{"compound": "ordered Mg0.5Zn0.5Se", "space_group": "P-4m2", "method": "r²SCAN+rVV10", "pressure dependence ∂ν_i/∂P of the highest-frequency vibration [cm-1/GPa]": 7.2, "−∂ln ν/∂ln V for the topmost phonon mode": 1.36, "γ_min for phonon modes with ω ≥ 50 cm-1": -1.8, "bulk modulus of elasticity [GPa]": 58}
{"compound": "CuAl", "space_group": "Pnma", "method": "r²SCAN", "pressure dependence ∂ν_i/∂P of the highest-frequency vibration [cm-1/GPa]": 5.8, "−∂ln ν/∂ln V for the topmost phonon mode": 1.90, "γ_min for phonon modes with ω ≥ 50 cm-1": 0.4, "bulk modulus of elasticity [GPa]": 115}
{"compound": "SmRh3Si2", "space_group": "P6/mmm", "method": "r²SCAN", "pressure dependence ∂ν_i/∂P of the highest-frequency vibration [cm-1/GPa]": 4.2, "−∂ln ν/∂ln V for the topmost phonon mode": 1.87, "γ_min for phonon modes with ω ≥ 50 cm-1": 0.2, "bulk modulus of elasticity [GPa]": 186}
{"compound": "sulvanite Cu3VS4", "method": "r²SCAN", "pressure dependence ∂ν_i/∂P of the highest-frequency vibration [cm-1/GPa]": 1.4, "−∂ln ν/∂ln V for the topmost phonon mode": 0.14, "γ_min for phonon modes with ω ≥ 50 cm-1": -0.1, "bulk modulus of elasticity [GPa]": 47}
{"compound": "indium monochloride", "space_group": "Cmcm", "method": "r²SCAN+rVV10", "pressure dependence ∂ν_i/∂P of the highest-frequency vibration [cm-1/GPa]": 8.0, "−∂ln ν/∂ln V for the topmost phonon mode": 1.10, "γ_min for phonon modes with ω ≥ 50 cm-1": -0.1, "bulk modulus of elasticity [GPa]": 20}
{"compound": "Zr2Sb", "space_group": "I4/mmm", "method": "r²SCAN", "pressure dependence ∂ν_i/∂P of the highest-frequency vibration [cm-1/GPa]": 2.5, "−∂ln ν/∂ln V for the topmost phonon mode": 1.09, "γ_min for phonon modes with ω ≥ 50 cm-1": 1.09, "bulk modulus of elasticity [GPa]": 113}
{"compound": "Sc3ZrN4", "space_group": "Cmmm", "method": "r²SCAN", "pressure dependence ∂ν_i/∂P of the highest-frequency vibration [cm-1/GPa]": 3.7, "−∂ln ν/∂ln V for the topmost phonon mode": 1.31, "γ_min for phonon modes with ω ≥ 50 cm-1": 1.06, "bulk modulus of elasticity [GPa]": 225}
{"compound": "Sc6Ni7Al16", "space_group": "Fm-3m", "method": "r²SCAN", "pressure dependence ∂ν_i/∂P of the highest-frequency vibration [cm-1/GPa]": 5.3, "−∂ln ν/∂ln V for the topmost phonon mode": 1.66, "γ_min for phonon modes with ω ≥ 50 cm-1": 1.26, "bulk modulus of elasticity [GPa]": 123}
{"compound": "HfSn2", "space_group": "P6222", "method": "r²SCAN", "pressure dependence ∂ν_i/∂P of the highest-frequency vibration [cm-1/GPa]": 2.8, "−∂ln ν/∂ln V for the topmost phonon mode": 1.66, "γ_min for phonon modes with ω ≥ 50 cm-1": 1.4, "bulk modulus of elasticity [GPa]": 101}
{"compound": "VSiF6", "space_group": "R-3", "method": "r²SCAN+U", "pressure dependence ∂ν_i/∂P of the highest-frequency vibration [cm-1/GPa]": 6.2, "−∂ln ν/∂ln V for the topmost phonon mode": 0.27, "γ_min for phonon modes with ω ≥ 50 cm-1": 0.02, "bulk modulus of elasticity [GPa]": 30}
{"compound": "LuBi2O4Cl", "space_group": "P4/mmm", "method": "r²SCAN", "pressure dependence ∂ν_i/∂P of the highest-frequency vibration [cm-1/GPa]": 4.4, "−∂ln ν/∂ln V for the topmost phonon mode": 0.56, "γ_min for phonon modes with ω ≥ 50 cm-1": 0.3, "bulk modulus of elasticity [GPa]": 72}
{"compound": "FeAlO(PO4)", "space_group": "P21/c", "method": "r²SCAN+U", "pressure dependence ∂ν_i/∂P of the highest-frequency vibration [cm-1/GPa]": 2.9, "−∂ln ν/∂ln V for the topmost phonon mode": 0.22, "γ_min for phonon modes with ω ≥ 50 cm-1": -3.6, "bulk modulus of elasticity [GPa]": 90}
{"compound": "Ba3Gd4O9", "space_group": "R3", "method": "r²SCAN", "pressure dependence ∂ν_i/∂P of the highest-frequency vibration [cm-1/GPa]": 7.7, "−∂ln ν/∂ln V for the topmost phonon mode": 1.25, "γ_min for phonon modes with ω ≥ 50 cm-1": 0.3, "bulk modulus of elasticity [GPa]": 105}
{"compound": "beta′-NbRu", "method": "r²SCAN", "pressure dependence ∂ν_i/∂P of the highest-frequency vibration [cm-1/GPa]": 2.1, "−∂ln ν/∂ln V for the topmost phonon mode": 3.40, "γ_min for phonon modes with ω ≥ 50 cm-1": 3.4, "bulk modulus of elasticity [GPa]": 248}
{"compound": "Mn5Co", "space_group": "Cmmm", "method": "r²SCAN", "pressure dependence ∂ν_i/∂P of the highest-frequency vibration [cm-1/GPa]": 4.4, "−∂ln ν/∂ln V for the topmost phonon mode": 1.66, "γ_min for phonon modes with ω ≥ 50 cm-1": 0.8, "bulk modulus of elasticity [GPa]": 94}
{"compound": "HfFe6Ge6", "space_group": "P6/mmm", "method": "r²SCAN", "pressure dependence ∂ν_i/∂P of the highest-frequency vibration [cm-1/GPa]": 5.2, "−∂ln ν/∂ln V for the topmost phonon mode": 2.26, "γ_min for phonon modes with ω ≥ 50 cm-1": 0.7, "bulk modulus of elasticity [GPa]": 144}